## Ir3Hf2Mg (P4/mmm, No. 123)
AM05 results
enthalpy of formation: -0.78 eV per atom